DFT results

We ran r²SCAN on TcO3 in Pmmm and found that its net spin moment is 0.00 μB/atom. We ran DD-r2SCANH with spin-orbit coupling on Cu₄RbBr₅ in F4̄3m and found that its theoretical bandgap is 2.91 eV. We ran r2SCAN+D4 on WTeSe in P6₃mc and found that its theoretical density is 9.33 g/cm³ and its formation energy with respect to competing phases is 45 meV atom⁻¹. We ran PBE on Sc3Ni4Si4 in Immm and found that its shear elastic modulus is 91 GPa and its elastic modulus (E) is 226 GPa. We ran r²SCAN on AlYbSi in P6̄m2 and found that its compression modulus is 68 GPa. When CsIrP₂O₈ in C2/m is calculated with r2SCAN linear response, the Curie-Weiss temperature from linear response is -252 K. When Rh8Zn in I4/mmm is calculated with r²SCAN, the atomic volume is 13.8 Å3/atom. We ran HSE06 on Bi₂Ge₅S₈ in Cm and found that its theoretical bandgap is 1.40 eV.